Calculations on Sb on N's site in β-Si3N4 in P63/m (on the N site with 3 Si neighbours at a mean 1.74 Å, net spin 1 μB at charge -1 and 0 μB at charge -2, in a metastable form at charge -2) with HISS (remark: it has rearranged away from the named sites; one charge is never the lowest (negative U)) yield an offset ΔQ of the potential energy curve minima for charge states -1 and -2 of 2.01 amu^½ Å and a largest atom displacement on changing charge state, -1/-2 of 0.19 angstrom.
Calculations on the Rh vacancy on Al-terminated CsCl-type RhAl(111) (ideal cut, lowest-energy termination) with RPBE + transition-state theory with r2SCAN vibrations (remark: the same calculation in r2SCAN missed its lab check on pure metals' adatoms; this ideal face wouldn't be stable in equilibrium) yield a log10 of the single-defect diffusivity in cm² s⁻¹ at 300 °C of -20.8, a base-10 logarithm of the surface mass-transport coefficient δD in cm³ s⁻¹ at 100 °C, stoichiometric material of -48.2, a base-10 logarithm of the surface mass-transport coefficient δD in cm³ s⁻¹ at 300 °C, stoichiometric material of -35.4 and a base-10 logarithm of the surface mass-transport coefficient δD in cm³ s⁻¹ at 400 °C, stoichiometric material of -31.9.
With LDA on rescaled PBEsol geometries, we obtain for a (433) slab of molybdenum in No. 229 (unreconstructed (211) vicinal) (remark: not checked against measurements) a WF of 4.2 eV. Measurements on Mo (bcc, Im-3m) find a work function of 4.3 eV (polycrystal).
Calculations on an Al atom (bonded to 3 C, and to O of the surface) of intact adsorbed AlEt3 on TMS-functionalized α-cristobalite SiO₂(101) with 2.4 O-TMS and 2.4 OH per nm² (areal coverage of 0.61 per square nanometer) with HSE06 ΔSCF on r2SCAN+rVV10 geometries (remark: not checked against measurements; one of several forms of this termination) yield a ΔBE(Al 2p3/2) relative to Al bound to 3 C in TEAl vapor of -2.06 eV.
With r2SCAN+rVV10, we obtain for HBr adsorbed on bare TiN(111), ending in Ti (coverage 1.08 per nm², reacted: split into Br (on Ti) and H (on Ti), 1 Br-H bond opened) (remark: this method missed its lab check; the slab's magnetism is unchecked; the slab's magnetism is probably much exaggerated; other products may be lower) an adsorption energy of the reacted state relative to the gas-phase molecule (negative if exothermic) of -4.60 eV.
Calculations on the etch step (*Ge)(*Si)(*SiCl)SiCl → the surface without it + SiCl2(g) (SiCl2 leaving, with its neighbour's Cl; Ge in place of one of the site's Si neighbours) on Si(100)-(2×1), with one Cl on each dimer atom (1.18 nm² cell) with transition-state theory on RPBE//r2SCAN+rVV10 (remark: r2SCAN+rVV10 missed its lab check on barriers; for the first to leave a perfect terrace; the products lie above the transition state) yield a log10 of the rate constant of the barrier-crossing step at 25 °C, with k in s⁻¹ of -55.5, a log10 of the rate constant of the barrier-crossing step at 250 °C, with k in s⁻¹ of -25.3 and a log10 of the rate constant of the barrier-crossing step at 600 °C, with k in s⁻¹ of -9.2.
With ωB97M-V//r2SCAN+rVV10, we obtain for HfCp2Cl2 adsorbed on bare monoclinic WO3(001) (associative (non-dissociative) adsorption at 0.92 nm⁻²) (remark: not checked against measurements; at best metastable, as a reacted form is lower in r2SCAN+rVV10) an adsorption energy E_ads (negative = exothermic) of -1.22 eV.
Calculations on SiCl₂* decomposition to SiCl* + Cl* over Ni/Si-terminated NiSi(111) with 13.0 atoms/nm² of predeposited silicon (in-plane cell area 1.16 nm²) with RPBE//rev-vdW-DF2 yield an E_TS − E_IS, with the adsorbed reactant as initial state of 0.61 eV, a reverse E_a relative to isolated adsorbed products of 0.76 eV, an energy of the activated complex relative to the reactant in the gas phase of -0.81 eV and a coverage-induced shift of the transition-state energy from its clean-surface value, both relative to the gas phase of 0.44 eV.
Calculations on AlH3(N(CH3)3) adsorbed on Al/Sc-terminated Al3Sc(111) precovered with 16.4 Al per nm² (in-plane cell area 1.16 nm²) with rev-vdW-DF2 (remark: this method missed its lab check on clean surfaces; the surface itself rearranges) yield an E_ads (negative if bound) of -1.26 eV.
With ωB97M-V//ωB97X-D3(BJ), we obtain for dissociative electron attachment to gas-phase SnOBr₂ yielding SnOBr⁻ + Br (remark: not checked against measurements) a thermochemical threshold at 0 K of -1.05 eV.
With rev-vdW-DF2//r2SCAN+rVV10, we obtain for an inhibitor layer of trimethylamine (bound by NMe3 → C3H8N* + ½ H2) on Ru (0001), bare (A = 1.57 nm² per cell) (remark: r2SCAN+rVV10 missed its lab check on layers' densities and losses) a stepwise reaction energy per added molecule for a coverage increase from 0 to 0.6 molecules/nm² of -1.11 eV, a stepwise reaction energy per added molecule for a coverage increase from 0.6 to 1.3 molecules/nm² of -0.96 eV, a stepwise reaction energy per added molecule for a coverage increase from 1.3 to 1.9 molecules/nm² of -0.86 eV, a stepwise reaction energy per added molecule for a coverage increase from 1.9 to 2.5 molecules/nm² of -0.68 eV and a stepwise reaction energy per added molecule for a coverage increase from 2.5 to 3.2 molecules/nm² of -0.16 eV.
Calculations on C in-diffusion at Si-terminated IrSi(011) (axes b < a < c, 1.3 C atoms/nm², from its most stable site on the surface to that up to 2.15 Å deep) with RPBE on rescaled rev-vdW-DF2 geometries (remark: not checked against measurements) yield an overall energy barrier without zero-point correction of 1.54 eV.
Calculations on the gas-phase reaction e + CoF → Co⁺ + F + 2e with ωB97M-V//ωB97X-D3(BJ) (remark: not checked against measurements; a ground state's spin is unsure; spin-contaminated) yield a thermochemical threshold at 0 K of 12.12 eV.
Calculations on Y-doped wurtzite Al₀.₇₅Sc₀.₂₅N with Y on 16.7% of cation sites ((0001) layer under equibiaxial strain of -2%, one Al₂₈Sc₁₂Y₈N₄₈ special quasi-random cell, domain-wall-free polarity inversion through the h-BN-like layered structure) with DFT-PBEsol yield a spontaneous polarization P_s (half the switched charge along c) of 111.4 μC/cm².
With DFT-r2SCAN, we obtain for titanium disilicide in No. 70 (C54 cell with b < a < c, [010] tension with full relaxation of lateral and shear stresses) a [100] lateral strain at a longitudinal tensile strain of 1% of -0.1 %, a [100] lateral strain at a longitudinal tensile strain of 2.5% of -0.1 %, a [100] lateral strain at a longitudinal tensile strain of 5% of -0.2 %, a [100] lateral strain at a longitudinal tensile strain of 7.5% of -0.1 %, a [100] lateral strain at a longitudinal tensile strain of 10% of 0.0 % and a [100] lateral strain at a longitudinal tensile strain of 12.5% of 0.0 %.
Calculations on TiB in Pnma with RPBE//rev-vdW-DF2 (remark: not checked against measurements) yield a free energy of formation at 200 °C from harmonic phonons of -0.813 eV atom⁻¹, a free energy of formation at 300 °C from harmonic phonons of -0.809 eV atom⁻¹ and a free energy of formation at 400 °C from harmonic phonons of -0.805 eV atom⁻¹.
Calculations on N on O's site in amorphous In-Ga-Zn oxide (In:Ga:Zn = 1:1:4) (at an O site originally bonded to Ga at 1.85 Å, Ga at 1.85 Å, Zn at 1.92 Å) with HSE06 (relaxed in HSE06) (remark: a learned potential made the glass; not checked against measurements, and a related check on crystals missed; the RPA puts such levels lower in energy; one site in one model) yield a transition level (−/+) below E_c of 0.95 eV.
Calculations on a free-standing [100] nanowire (d = 0.55 nm) of PtAl in No. 198 (8 atoms per unit cell, composition Al₄Pt₄, T = 300 K, transport along the wire axis) with PBEsol + non-self-consistent spin-orbit coupling on rescaled r2SCAN geometries (remark: not checked against measurements; partly reconstructed from the ideal cut) yield a ballistic conductance of 3.50 G₀, a specific ballistic conductance G_b/A of 1.14 ×10¹⁵ S/m², a Sharvin conductance per unit area relative to the bulk value of 5.79 and an electrical conductivity normalized to the bulk value for the same constant relaxation time of 8.06.
Calculations on a free-standing (100) nanofilm (thickness 0.92 nm) of zirconium nitride in No. 225 (4 ML thick) with DFT-r2SCAN (remark: not checked against measurements) yield an E − E_bulk per atom at 0 K of 0.265 eV atom⁻¹ and a surface excess energy based on nominal area at 0 K of 1.61 J m-2.
Calculations on Ta-substituted NbSi₂(101̄2) (Si-terminated, one Si → Ta, site depth 0.4 Å) with BEEF-vdW on rescaled rev-vdW-DF2 geometries (remark: the same calculation in rev-vdW-DF2 missed its lab check on pure metals) yield a Ta-for-Si substitution energy vs. solid tantalum and silicon of 1.93 eV and a segregation energy relative to the equivalent site 4.1 Å below the surface (negative if this site is favored) of 0.12 eV.
With HSE06 on r2SCAN+rVV10 geometries, we obtain for monoclinic P21/c Hf₀.₅Zr₀.₅O₂ with 9.38% cation-site Ca doping and 4.69% of O sites vacant for charge compensation (0 GPa, Zr₁₅Hf₁₄Ca₃O₆₁ quasirandom supercell, single configuration) (remark: not checked against measurements; a more distorted form of the stress-free polar phase is lower) an offset of the highest occupied level from that of the polar Pca2_1 phase, aligned at the anions of -0.10 eV and a CBM position referenced to the CBM of the polar Pca21 phase, using anion alignment of -0.11 eV.
Calculations on BF₃ adsorbed on hydroxylated monoclinic HfO₂(1̄11) with 2.3 × 10¹⁴ terminal and 2.3 × 10¹⁴ bridging OH per cm² (associative (non-dissociative) adsorption at 0.76 nm⁻²) with HSE06-D3//r2SCAN+rVV10 (remark: not checked against measurements) yield an adsorption energy E_ads (negative = exothermic) of -1.93 eV.
Calculations on the decomposition step of surface-bound cyclic C(CH₂CH₃)CH₂CH₂CH₂CH to cyclic C(CH₂CH₃)CH₂CH₂CHCH plus adsorbed H on Ni(111) with rev-vdW-DF2 yield a C-H bond length in the transition state (breaking bond) of 1.48 angstrom, a rigid-slab imaginary frequency at the first-order saddle point, given as a positive number of 867 cm^-1, a q_Bader(ads) at the TS of -0.25 e and a ZPE correction to the forward barrier of -0.13 eV.
With CCSD(T)//PBE0-D3(BJ), we obtain for the gas-phase reaction Hf(vinyl)Cl3 → HfHCl3 + C2H2 (remark: not checked against measurements; the saddle lies below the separated products) a one-step enthalpic barrier at 298 K of 171.8 kJ/mol.
Calculations on Al_Hf–V_O complex at the 180° (010) domain wall in orthorhombic Pca2_1 Hf₀.₅Zr₀.₅O₂ (with the tetragonal pattern reversed and the polar layers in register, which is locally Pbca, cations ordered in planes that alternate along c, charge +1, defect at (0, 0, 0) and (0.25, -0.25, -0.25) of the non-polar parent's cell, 3-fold O site, one defect per 53 Å² of wall) with r2SCAN+rVV10 (remark: not checked against measurements; uncorrected for its images' field, which can attract the wall) yield a defect–domain-wall binding energy (positive = attractive) of -0.004 eV and a magnitude of the defect energy difference between the two domains of 0.722 eV.
With LAK on r2SCAN geometries, we obtain for a Zn atom (bonded to 4 O; to 5 O without the defect; 3.01 Å from the defect) at interstitial H (charge -1; as H on metal; nearest metals Zn at 1.7 Å, Zn at 1.7 Å, In at 2.6 Å, Zn at 2.8 Å and Zn at 3.0 Å) in In-Zn-O in the amorphous phase (In:Zn at. ratio 1:3) (remark: such values missed their lab check; a learned potential made the glass; usually not the lowest form at this charge; includes a lasting rearrangement of the glass) a nuclear quadrupole coupling constant C_Q of ⁶⁷Zn of 31.2 MHz.
Calculations on an O vacancy with added Cl near the interface of amorphous HfO2 on amorphous In2O3 (2.0 Å into the amorphous HfO2 from interface 1) with TASK (remark: one site in one model; a metastable level in HSE06; includes a wider rearrangement of the stack; the same calculation in HSE06 missed its lab check) yield a (+3/+2) charge transition level above the a-In₂O₃ VBM of 1.00 eV.
With rev-vdW-DF2, we obtain for the reaction Cu(acac)2* → Cu(CH3C(O)CHC(CH2)O)(acac)* + H* on Al-terminated θ-CuAl2(001) precovered with 2.7 C2H5 per nm² (1.83 nm² cell, acac: acetylacetonate) (remark: this method missed its lab check on clean surfaces' barriers; the surface itself rearranges; a bond is so stretched that an adsorbate may be little more than its pieces; it may split as it lands) an E_TS − E_IS, with the adsorbed reactant as initial state of 0.85 eV.
With transition-state theory on rev-vdW-DF2//r2SCAN+rVV10, we obtain for the reaction O-H* + MoCl5 → O-MoCl4* + HCl on Cu₂O(100) with 5.6 bridging OH per 100 Å² (model for the native oxide on copper) (surface cell area 1.43 nm², p = 10 Pa) (remark: not checked against measurements) an Arrhenius activation energy for desorption of the gaseous product at 250 °C of 0.30 eV and a 250 °C desorption rate constant of the gaseous product, as log10(k/s⁻¹) of 12.8.
With r2SCAN ΔSCF on r2SCAN+rVV10 geometries, we obtain for a C atom (bonded to H, N and C; one of 2 alike) of intact adsorbed pyridine on bare Si₀.₅Ge₀.₅(100) in the p(2×2) buckled-dimer reconstruction (areal coverage of 0.82 per square nanometer) (remark: not checked against measurements; one random arrangement of the alloy; less sure, as electrons probably drifted into a level that the hole pulls down) a core-level C 1s binding-energy shift (relative to C bonded to H, N and C in gaseous pyridine) of -0.48 eV and a final-state (screening) part of the C 1s shift (relative to C bonded to H, N and C in gaseous pyridine) of -2.67 eV.
Calculations on H₂O₂ on clean monoclinic ZrO₂(1̄11) (coverage 0.75 per nm², reacted: split into O2H (on Zr) and H (on O), 1 O-H bond opened) with r2SCAN+rVV10 (remark: other products may be lower) yield an adsorption energy of the reacted state relative to the gas-phase molecule (negative if exothermic) of -2.20 eV.
With harmonic transition-state theory on optB88-vdW//rev-vdW-DF2, we obtain for the formation of NH₂* and HCl* from NH₃* and Cl* on the Si-terminated (011) facet of MnP-type RhSi (b < a < c setting) (remark: the same calculation in rev-vdW-DF2 missed its lab check on barriers) a log10 k_b (s⁻¹ per site, unit coverages) at 300 °C of 12.5.